DFT results

K2MnI6 [Fm-3m, No. 225]
functional: HSE06
E_form: -1.0 eV atom⁻¹